Crystal & System & Method & Remark & Segregation energy at the most stable site, relative to a substitutional site in bulk TiSi₂ (negative = favorable segregation) [eV] \\
\hline
Ru_Si at the (131) twin boundary in C54 TiSi₂ & 1 solute atom per 0.73 nm², axes chosen with a < b < c & r²SCAN & not checked against measurements & -1.44 \\